DFT results

compound, space group, case, functional, remark, PAW-sphere p spin population of the atom [electrons]
monoclinic HfO2, "P21/c, monoclinic", "Ir replacing Hf, charge +2, spin 3/2, about C1 symmetry, nucleus: O with 1 Ir at 1.93 Å and 2 Hf at 2.13 Å, 1.93 Å from the atom with the most spin", HSE06 hybrid DFT, the ground state is unsure, 0.099
α-Al2O3, -, "Ir replacing Al, charge +2, spin 1, about C1 symmetry, nucleus: O with 1 Ir at 1.87 Å and 3 Al at 1.92 to 2.12 Å, 1.87 Å from the atom with the most spin", HSE06 hybrid DFT, -, 0.200
baddeleyite (ZrO2), -, "C replacing O neighboring Ti replacing Zr, charge -1, spin 1/2, on the O site with 4 Zr at a mean 2.21 Å, about C1 symmetry, nucleus: O with 1 Ti at 2.02 Å and 2 Zr at 2.06 to 2.13 Å, 2.74 Å from the atom with the most spin", HSE06 hybrid DFT, this charge is never the stable one, 0.010
zircon-type HfSiO4, -, "Si on the Hf site neighboring Ti replacing Hf, charge +1, spin 1/2, about C1 symmetry, nucleus: O with 1 Si at 1.68 Å and 1 Hf at 2.16 Å, with the most spin", HSE06 hybrid DFT, -, 0.634